Simulation summary

According to GGA-PBEsol, hafnium orthosilicate in Cmmm, #65 ([010]–[100] shear strain: +3%) has a ⟨dNN⟩ of 1.848 Å, a minimum first-shell coordination distance d_min of Si of 1.769 Å and a longest Si–neighbour distance in the first coordination sphere of 1.877 Å.